DFT results

## WTi5 [#155]
PBEsol results
lowest optical phonon frequency at Γ (imaginary shown as negative): 79.68 cm⁻¹

## WMoSn [#139]
HSE06 results
electronic DOS in a window of about ±0.2 eV centered on the Fermi energy: 0.224 states/eV per atom
G_Hill: 107.9 GPa
Hill Young's modulus E_H: 269.9 GPa
stiffness matrix element C11: 356.7 GPa
stiffness matrix element C12: 88.07 GPa
stiffness matrix element C13: 108.2 GPa

## Sc2AlSiGe [#44]
HSE06 results
remark: without LO-TO splitting
ω_max(Γ): 389 cm⁻¹

## NaCl-type InTe, -1% uniaxial strain parallel to [111]
HISS results
electronic DOS in a window of about ±0.2 eV centered on the Fermi energy: 0.438 states/eV per atom
mean carrier speed at the Fermi energy: 10.22 10⁵ m/s
strain energy: 0.471 meV/atom
uniaxial stress (+ tensile, − compressive): -0.381 GPa

## ScAl4N5 [#119]
PET-OMat-S+D3(BJ) (machine-learned potential) results
average volume per atom: 11.2 Å³ per atom

## Cu2Si [#129], lattice fixed to that of Ni2Si
HSE06 results
calculated band gap: 0.00 eV

## Zn4CuSi [#123]
r2SCAN results
electron-phonon resistivity at 300 K: 7.7 μΩ-cm

## Zn3SSeTe [#44]
Stillinger-Weber (force field) results
average volume per atom: 23.8 Å³ per atom

## Y6Co4NiPd [#139], -2.4% uniaxial strain parallel to [100]
PET-OMat-S (machine-learned potential) results
strain energy: 3.124 meV/atom
uniaxial stress (+ tensile, − compressive): -2.131 GPa

## VNi5 [#12], +1.5% uniaxial strain parallel to [001]
r²SCAN+rVV10 results
electronic DOS in a window of about ±0.2 eV centered on the Fermi energy: 0.982 states/eV per atom
strain energy: 1.804 meV/atom
uniaxial stress (+ tensile, − compressive): 3.555 GPa

## GaAl3Sb2As2 [#25]
PBEsol results
average volume per atom: 25.8 Å³ per atom

## LiZnGe [F-43m]
PBEsol results
bulk elastic modulus: 50 GPa

## Ca4BiTe2Br [#139]
HSE06 results
calculated minimum direct band gap: 1.821 eV

## MoNi2 [#191]
BEEF-vdW results
lowest optical phonon frequency at Γ (imaginary shown as negative): 84.70 cm⁻¹

## Rb4RuO4 [#12], +1.12% shear deformation between [100] and [010]
HSE06 results
highest spin moment of any atom: 1.143 Bohr magnetons
strain energy: 0.057 meV/atom
shear component of the stress tensor: 0.076 GPa

## full-Heusler MgPd2Sb
PBEsol results
average volume per atom: 16.8 Å³ per atom